ML GeS/IrO2(110) interface | r2SCAN+rVV10 with HSE06 band edges (remark: the sheet didn't stay whole; this method failed a lab check: a barrier's change between two contacts, against spectra) | n-type barrier height 1.49 eV | p-type barrier height 0.911 eV
trigonal MgHf2N2 (P-3m1) | vdW-DF-cx | net magnetization 0.0 μ_B/atom
film of cubic SrSe(100) on cubic SrTiO3(100) | r2SCAN+rVV10 with HSE06 band edges | valence band offset of SrSe with respect to SrTiO3 2.19 eV | conduction band offset of SrSe with respect to SrTiO3 1.79 eV
Fm-3m YP(100) on Fm-3m CaS(100) | r2SCAN+rVV10 (remark: this method failed a lab check: work of separation) | W_sep 1.50 J m⁻²